First-principles data

Q: What does PBEsol give for rhombohedral AuNb2C (R-3m)?
A: The room-temperature resistivity is 23.1 μΩ cm.

Q: What does PBEsol give for Nb4TiN5 (Amm2)?
A: The room-temperature resistivity is 26.7 μΩ cm.

Task: estimate the PBEsol result for Mg2ZrLi (P4/mmm) (on the lattice of Mg2ZrCu).
Answer: room-temperature resistivity 22.7 μΩ cm

Task: estimate the r2SCAN result for tetragonal Ti2Ge (P4/nmm).
Answer: room-temperature resistivity 41.3 μΩ cm

Q: What does PBEsol give for hexagonal ordered W0.4Mo0.6N (P-6m2) (remark: doubtful)?
A: The room-temperature resistivity is 25.7 μΩ cm.

Task: estimate the PBEsol result for orthorhombic Mo2WTaAs4 (Amm2).
Answer: room-temperature resistivity 23.5 μΩ cm

Task: estimate the PBEsol result for SrCa2Zn (P4mm) (remark: doubtful).
Answer: room-temperature resistivity 28.1 μΩ cm

Task: estimate the r2SCAN result for hexagonal SnInLi6 (P-6m2).
Answer: room-temperature resistivity 36.5 μΩ cm

Task: estimate the r2SCAN result for Hf2LiIn (P4/mmm).
Answer: room-temperature resistivity 31.4 μΩ cm

Q: What does r2SCAN give for tetragonal Ir6RuTi (P4/mmm)?
A: The room-temperature resistivity is 15.4 μΩ cm.

Task: estimate the PBEsol result for Hf3ZrN2S2 (P3m1).
Answer: room-temperature resistivity 23.5 μΩ cm

Q: What does PBEsol give for tetragonal Ru2CaAs2 (I4/mmm)?
A: The room-temperature resistivity is 20.0 μΩ cm.